Simulation summary

| Compound | Symmetry | Functional | Result |
|---|---|---|---|
| KSnBrF$_2$ | P2$_1$/m | r²SCAN+rVV10 | K 3p electron count per atom (filled states) 6.0; K 3p-band center vs. VBM (occupied states) -12.06 eV; Sn 5s electron count per atom (filled states) 1.7; Sn 5s-band center vs. VBM (occupied states) -3.72 eV; Sn 5p electron count per atom (filled states) 1.0; Sn 5p-band center vs. VBM (occupied states) -3.20 eV |
| CuNi$_5$Te$_8$ | F-43m | r²SCAN | Cu 3d electron count per atom (filled states) 9.7; Cu 3d-band center vs. E$_F$ (occupied states) -3.26 eV; Ni 3d electron count per atom (filled states) 8.8; Ni 3d-band center vs. E$_F$ (occupied states) -2.40 eV; Te 5s electron count per atom (filled states) 1.9; Te 5s-band center vs. E$_F$ (occupied states) -11.97 eV |
| V$_5$Ru$_6$Zn | Immm | r²SCAN | V 3d electron count per atom (filled states) 3.8; V 3d-band center vs. E$_F$ (occupied states) -2.85 eV; Ru 4d electron count per atom (filled states) 7.4; Ru 4d-band center vs. E$_F$ (occupied states) -3.41 eV; Zn 3d electron count per atom (filled states) 9.9; Zn 3d-band center vs. E$_F$ (occupied states) -7.42 eV |
| monoclinic Ga2S3 | Cc | r²SCAN | Ga 4s electron count per atom (filled states) 1.0; Ga 4s-band center vs. VBM (occupied states) -7.77 eV; Ga 4p electron count per atom (filled states) 1.6; S 3p electron count per atom (filled states) 4.6; S 3p-band center vs. VBM (occupied states) -2.79 eV |
| BaMg$_2$IrGa | P4/mmm | r²SCAN | Ba 5p electron count per atom (filled states) 6.0; Ba 5p-band center vs. E$_F$ (occupied states) -14.33 eV; Ir 5d electron count per atom (filled states) 8.5; Ir 5d-band center vs. E$_F$ (occupied states) -2.71 eV; Ga 4s electron count per atom (filled states) 1.5; Ga 4s-band center vs. E$_F$ (occupied states) -6.24 eV |
| CeVAsO | P4/nmm | r²SCAN | Ce 5d electron count per atom (filled states) 1.6; Ce 5d-band center vs. E$_F$ (occupied states) -4.49 eV; Ce 4f electron count per atom (filled states) 1.1; Ce 4f-band center vs. E$_F$ (occupied states) -1.18 eV; V 3d electron count per atom (filled states) 4.0; V 3d-band center vs. E$_F$ (occupied states) -1.65 eV |
| Rb2Pd2NpSe4 | C2/m | r²SCAN+rVV10 | Rb 4p electron count per atom (filled states) 6.0; Rb 4p-band center vs. E$_F$ (occupied states) -11.47 eV; Pd 4d electron count per atom (filled states) 9.2; Pd 4d-band center vs. E$_F$ (occupied states) -2.57 eV; Np 6d electron count per atom (filled states) 2.4; Np 5f electron count per atom (filled states) 4.0 |
| LaCu3Al2 | Cmcm | r²SCAN | La 5d electron count per atom (filled states) 2.2; La 5d-band center vs. E$_F$ (occupied states) -2.22 eV; La 4f electron count per atom (filled states) 0.2; La 4f-band center vs. E$_F$ (occupied states) -1.82 eV; Cu 3d electron count per atom (filled states) 9.7; Cu 3d-band center vs. E$_F$ (occupied states) -3.38 eV |
| NaH$_5$P$_2$O$_6$ | Cc | r²SCAN | H 1s electron count per atom (filled states) 0.6; H 1s-band center vs. VBM (occupied states) -5.15 eV; P 3p electron count per atom (filled states) 1.5; P 3p-band center vs. VBM (occupied states) -5.11 eV; O 2p electron count per atom (filled states) 5.0; O 2p-band center vs. VBM (occupied states) -2.72 eV |
| C$_{13}$H$_{14}$FNO$_7$S | P2$_1$ | r²SCAN+rVV10 | C 2p electron count per atom (filled states) 2.7; C 2p-band center vs. VBM (occupied states) -4.82 eV; H 1s electron count per atom (filled states) 0.5; H 1s-band center vs. VBM (occupied states) -6.53 eV; O 2p electron count per atom (filled states) 4.8; O 2p-band center vs. VBM (occupied states) -3.83 eV |
| Y$_3$Ga$_8$ | C2/m | r²SCAN | Y 4d electron count per atom (filled states) 2.1; Y 4d-band center vs. E$_F$ (occupied states) -2.36 eV; Ga 4s electron count per atom (filled states) 1.0; Ga 4s-band center vs. E$_F$ (occupied states) -7.23 eV; Ga 4p electron count per atom (filled states) 2.2; Ga 4p-band center vs. E$_F$ (occupied states) -3.48 eV |
| C8H11N3O4 | P21 | r²SCAN+rVV10 | N 2p electron count per atom (filled states) 3.9; N 2p-band center vs. VBM (occupied states) -6.13 eV |
| Fe5Rh2Pd2 | C2/m | r²SCAN | Fe 3d electron count per atom (filled states) 6.6; Fe 3d-band center vs. E$_F$ (occupied states) -3.01 eV; Rh 4d electron count per atom (filled states) 8.4; Rh 4d-band center vs. E$_F$ (occupied states) -2.81 eV; Pd 4d electron count per atom (filled states) 9.3; Pd 4d-band center vs. E$_F$ (occupied states) -3.49 eV |
| TlMg$_2$InCl$_6$ | C2/c | r²SCAN+rVV10 | Cl 3p electron count per atom (filled states) 5.7; Cl 3p-band center vs. VBM (occupied states) -2.93 eV |
| sodium phosphide | P6$_3$cm | r²SCAN | P 3p electron count per atom (filled states) 4.8; P 3p-band center vs. VBM (occupied states) -0.81 eV |
| C$_{14}$H$_{16}$N$_2$OPd | P-1 | r²SCAN+rVV10 | C 2p electron count per atom (filled states) 2.7; C 2p-band center vs. VBM (occupied states) -5.12 eV; O 2p electron count per atom (filled states) 4.7; O 2p-band center vs. VBM (occupied states) -3.14 eV |